{"compound": "Ga2O3 (amorphous)", "system": "Ga atom (with a share of the trapped electrons; neighbours O at 2.11, 2.17 and 2.18 Å; nearest metal Ga at 3.08 Å; 3.15 Å from the defect) at interstitial H (charge -1; as a hydroxyl; nearest metals Ga at 2.5 Å, Ga at 2.6 Å, Ga at 2.9 Å, Ga at 3.2 Å and Ga at 3.2 Å)", "method": "HSE06 on r2SCAN geometries", "remark": "such values missed their lab check; a learned potential made the glass; it may ionize in a larger cell; metals trap two of the electrons", "nuclear quadrupole coupling constant C_Q of ⁷¹Ga [MHz]": 9.9, "η (EFG)": 0.81}
{"compound": "adsorbate-free RuAl(110)", "system": "ordered monolayer of the carboxylic acid C13H10O2 (R-COOH → RCOO* + ½ H2, R = biphenyl-4-yl), coverage 3.19 molecules nm⁻², 2 per surface cell", "method": "BEEF-vdW on rev-vdW-DF2 geometries", "remark": "not checked against measurements; r2SCAN+rVV10's magnetism here may be an artefact", "reaction energy per molecule relative to the uncoated surface and gas-phase molecules (negative = favorable) [eV]": -1.33, "substrate work function before coating [eV]": 4.91}
{"compound": "GaP (gallium phosphide)", "system": "phosphorus on the gallium site, charge +1, spin 1/2, about C3v symmetry, nucleus: P with 4 P at 2.25 to 2.57 Å, part of the defect, 2.57 Å from the atom with the most spin", "method": "r2SCAN on HSE06 geometries", "remark": "the isotropic part lacks core polarization", "³¹P isotropic hyperfine interaction a_iso [MHz]": 2302, "³¹P anisotropic hyperfine coupling constant b (A∥ = a + 2b) [MHz]": 25.6}
{"compound": "Cu(111) without adsorbates", "system": "one impact of a neutral 5 eV Cl atom, incidence along the surface normal, lateral distance 0.71 Å to one Cu at the top and 1.90 Å to another Cu at the top, slab temperature 0 K", "method": "PBEsol on r2SCAN geometries", "remark": "not checked against measurements; one trajectory, not a mean", "irreversible energy change: relaxed slab with the Cl and all ejecta at rest, over the untouched slab and the free projectile [eV]": -3.52}